At the HSE level, LaMgB$_{3}$O$_{7}$ (Cmme) shows a theoretical bandgap of 6.10 eV. According to r2SCAN+U, Fe$_{4}$Ti$_{2}$O$_{9}$ (C2/c) has a largest atom-resolved magnetic moment of 3.81 μ_B, a μ$_{0M}$ of 0.00 T and an energetic preference for ferromagnetism over the lowest-lying alternative ordering of -131 meV per magnetic atom. Experimentally, Cd4SiSe6 (Cc) has a density of 5.52 g/cm³ (α, monoclinic, experimental density). At the r2SCAN+rVV10 level, Cd4SiSe6 (Cc) shows a density ρ of 5.52 g cm⁻³, an energy relative to competing phases of -15 meV/atom and a crystal binding energy relative to isolated atoms of 3.08 eV/atom. At the r2SCAN+U level, Ca$_{2}$VO$_{3}$ (C2/m) shows a magnetization M of 0.00 Bohr magnetons per atom. According to r2SCAN+rVV10, Ho$_{3}$SnSe$_{2}$ (Immm) has a density ρ of 8.50 g cm⁻³, an energy relative to competing phases of 8 meV/atom and an electronic DOS g(E$_{F}$) of 0.28 per eV per atom. At the r2SCAN+rVV10 level, the (100) surface of Ta3Sn (Pm-3n) shows a work function Φ of 4.11 eV. According to r²SCAN, CePd5Al2 (I4/mmm) has an average volume per atom of 16.2 A^3/atom. According to r²SCAN, a (331)-oriented Zn$_{4}$SeS$_{3}$ surface (P$\bar{4}$3m) has an E$_{surf}$ of 0.68 J/m². According to r²SCAN, Ba$_{2}$TaN$_{3}$ (C2/c) has an average volume per atom of 20.3 A^3/atom. At the HSE level, KLaSi(CN$_{2}$)$_{4}$ (P2$_{1}$2$_{1}$2) shows a theoretical E$_{g}$^dir of 5.28 eV and a theoretical band gap in the presence of spin-orbit coupling of 5.23 eV. At the GGA-PBEsol level, YFe$_{2}$GaC (Cmcm) shows an average volume per atom of 13.6 A^3/atom. According to r²SCAN, YPt$_{3}$P (P4mm) has a magnetization M of 0.00 Bohr magnetons per atom.